{"formula": "FeSi-type osmium monosilicide", "case": "neutral osmium vacancy defect, Os-rich limit, 32-atom supercell", "xc": "PBE", "defect formation energy [eV]": 0.73}
{"formula": "monoclinic Pt2Ni6GeSi3", "sg": "Pm, no. 6", "case": "neutral platinum vacancy defect (next to 7 Ni, 1 Pt and 5 Si), 24-atom supercell, elemental reference states", "xc": "LDA", "remark": "doubtful: it includes the strain energy of another functional's geometry", "defect formation energy [eV]": 1.55}